First-principles data

## Fe3 Ni3 Pt4 Ru2 in P2/m, monoclinic
PBEsol results
remark: not the ground state
ΔH_f: -0.05 eV per atom

## Al3 As5 Ga4 P2 in Imm2, orthorhombic
GFN1-xTB (tight binding) results
mean atomic volume: 22.6 Å³ per atom

## Na1 Nb1 S2 in P-6m2, hexagonal
LDA+SOC results
harmonic mean of the directional hole effective masses: 0.642 mₑ

## Al9 Cu4 Ni2 in P-3m1, trigonal, at 20 GPa
r²SCAN results
mean atomic volume: 12.5 Å³ per atom

## Cd3 Se3 Sn2 Te2 in R3m, rhombohedral
PET-OMat-S (machine-learned potential) results
ΔH_f: -0.37 eV per atom

## ordered Sr0.5Ca0.5N2 in C2, monoclinic
r²SCAN results
shortest bond length from N to its first coordination sphere: 1.235 Å
longest center-to-vertex distance in the N coordination polyhedron: 1.235 Å

## Cl3 H4 N1 Pb1 in R3, rhombohedral
DSH results
calculated minimum direct energy gap: 4.897 eV

## MgNi2Ga in P42/mmc
HSE06 results
remark: doubtful: it includes the strain energy of another functional's geometry
ΔH_f: -0.35 eV per atom

## C1 Co1 Ga1 Mo1 in P63mc, hexagonal
r²SCAN results
ΔH_f: -0.06 eV per atom

## Pd2 Te3 in R-3m, rhombohedral
r²SCAN+rVV10 results
calculated energy band gap: 0.00 eV

## Co3 Mn1 Pt2 in C2/m, monoclinic, +1.5% uniaxial strain along [010], other dimensions held
r²SCAN results
net magnetic moment μ: 1.77 μB/atom

## As1 S4 Sc4 in C2/m, monoclinic
HSE06 results
electronic density of states near the Fermi level (within about 0.2 eV): 0.212 states/eV per atom

## Co1 Mo1 Nb6 in Pmmm, orthorhombic
mBEEF results
electronic density of states near the Fermi level (within about 0.2 eV): 0.749 states/eV per atom

## Al2 Mo2 Ta1 W3 in C2, monoclinic, -1% biaxial strain in the (001) plane
rev-vdW-DF2 results
electronic density of states near the Fermi level (within about 0.2 eV): 0.303 states/eV per atom

## H1 Li1 Se1 in Cc, monoclinic
HSE06+BSE results
E_b^exc of the direct-exciton ground state: 0.576 eV
first bright exciton energy E_X: 3.246 eV
R at 589 nm: 13.17 %
n at 589 nm: 2.139

## Ba1 Ir2 O6 Sr1 in P3m1, trigonal
MS2 results
electronic density of states near the Fermi level (within about 0.2 eV): 0.491 states/eV per atom

## NbAg2 in Immm, on the lattice of NbPd2
WC results
calculated energy band gap: 0.00 eV

## LaZrPt2Ge2 in P-3m1, on the lattice of LaZrNi2Ge2
HSE06 results
calculated energy band gap: 0.00 eV

## Cu8 Mo1 in I4/mmm, tetragonal
PBEsol results
remark: doubtful: the cells may differ in a second way, such as a distortion that only some of them made, so their differences needn't come from the stated change
ΔH_f: 0.16 eV per atom

## Ga2 In1 N5 Sc2 in R3m, rhombohedral, at 1.5 GPa
r²SCAN results
a-axis length: 3.136 Å
unit cell dimension c: 38.13 Å
D_calc: 6.352 g/cm³
average nearest-neighbor distance ⟨d_NN⟩: 2.195 Å
shortest bond length from Sc to its first coordination sphere: 2.214 Å
longest center-to-vertex distance in the Sc coordination polyhedron: 2.238 Å

## Al1 Ir6 Zr1 in P4/mmm, tetragonal, +2% uniaxial strain along [001]
PET-MAD-S 1.6 (machine-learned potential) results
strain energy: 4.176 meV atom⁻¹
uniaxial stress (+ tensile, − compressive): 4.611 GPa

## K2NiF4-type Ca2SiO4 in I4/mmm, tetragonal
GLLB-SC results
conduction-band effective mass: 0.70 mₑ

## Ce1 Mg1 P2 Pd2 in P-3m1, trigonal
HSE06 results
calculated minimum direct energy gap: 0.686 eV
harmonic mean of the directional hole effective masses: 0.916 mₑ

## Hf2N2Se in P63/mmc
r²SCAN results
median energy of optical transitions: 6.044 eV

## Ga1 O4 V1 in P1, triclinic
PET-MAD-S 1.6+D3(BJ) (machine-learned potential) results
bulk modulus B: 65 GPa

## Au1 Ga4 In1 Se8 in P-42m, tetragonal
PBEsol results
G_Hill: 18.86 GPa
E_Hill: 48.94 GPa
C11: 63.32 GPa
C12: 44.43 GPa
C13: 27.15 GPa
C33: 49.03 GPa

## As4 Ba3 Bi1 in Immm, orthorhombic, +1.5% uniaxial strain along [001]
r²SCAN results
longest center-to-vertex distance in the As coordination polyhedron: 2.446 Å
average transverse strain: -0.443 %

## Al1 Co3 Sc2 in P63/mmc, hexagonal
PBEsol results
electronic density of states near the Fermi level (within about 0.4 eV): 1.183 states/eV per atom
G_Hill: 57.69 GPa
E_Hill: 153.4 GPa
C11: 262.2 GPa
C12: 90.86 GPa
C13: 99.68 GPa

## Ga4B3As7 in R3m, -1% biaxial strain in the (0001) plane
r²SCAN results
calculated minimum direct energy gap: 0.525 eV

## Al1 Au1 Sc2 in P4/mmm, tetragonal
r²SCAN results
remark: doubtful
G_Hill: 30.24 GPa
ν_VRH: 0.353
speed of sound (longitudinal, polycrystalline): 4.473 km s⁻¹
aggregate shear-wave velocity V_S: 2.130 km s⁻¹
Θ_D (elastic): 264.8 K

## O7 Pb1 Si2 Zr1 in C2, monoclinic, on the lattice of CaZrSi2O7
r²SCAN results
calculated minimum direct energy gap: 4.240 eV

## infinite-layer SrCuO2 in P4/mmm, +1.5% uniaxial strain along [001], other dimensions held
HISS results
electronic density of states near the Fermi level (within about 0.2 eV): 0.134 states/eV per atom
strain energy: 1.741 meV atom⁻¹
uniaxial stress (+ tensile, − compressive): 2.778 GPa